| compound | space group | case | method | remark | surface energy γ [J m-2] |
|---|---|---|---|---|---|
| CoNi2Sn4(001) surface | No. 12 | film 10.0 angstroms in thickness | PET-OMat-S (machine-learned potential) | - | 0.83 |
| WAl(001) surface | No. 129 | film 11.6 angstroms in thickness | GGA-PBEsol | - | 1.41 |
| KLi2LuSb2 | P-3m1 | (11-20) surface, 11.5 Å film | GGA-PBEsol | - | 0.55 |
| RhCo(10-10) surface | No. 164 | film 11.3 angstroms in thickness | PET-OMat-S (machine-learned potential) | - | 2.19 |
| Ir2RhCo3(11-20) surface | No. 156 | film 7.9 angstroms in thickness | MACE-MPA-0 (machine-learned potential) | - | 2.38 |
| Nb2W4Mo3 | P-3m1 | (0001) surface, 8.2 Å film | GGA-PBEsol | - | 3.37 |
| Rh4PtGa5(101) surface | No. 123 | film 8.6 angstroms in thickness | HSE06 hybrid DFT | doubtful: it includes the strain energy of another functional's geometry | 1.95 |
| Ni3Sn2Sb2(010) surface | No. 8 | film 8.1 angstroms in thickness | GAM | doubtful: it includes the strain energy of another functional's geometry | 0.72 |
| Co2Al3(001) surface | No. 139 | film 14.1 angstroms in thickness | DFT-LDA | doubtful: it includes the strain energy of another functional's geometry | 1.63 |
| MgTi3O6 | R-3 | (11-20) surface, 7.7 Å film | GGA-PBEsol | - | 1.35 |
| ZnInNO | Pmc21 | (010) surface, 17.4 Å film | GGA-PBEsol | - | 1.61 |
| LaNiSi2 | R-3m | (11-20) surface, 5.9 Å film | r2SCAN meta-GGA | - | 1.27 |
| WAg(100) surface | No. 67 | film 9.4 angstroms in thickness | r2SCAN+SOC | - | 2.01 |
| Sc3NiAl3Si2(10-10) surface | No. 189 | film 5.7 angstroms in thickness | DFT-LDA | doubtful: it includes the strain energy of another functional's geometry | 1.72 |
| B2CS(110) surface | No. 122 | film 10.2 angstroms in thickness | GGA-PBEsol | - | 1.84 |
| Zn2In3(100) surface | No. 127 | film 7.2 angstroms in thickness | HSE06 hybrid DFT | doubtful: it includes the strain energy of another functional's geometry | 0.43 |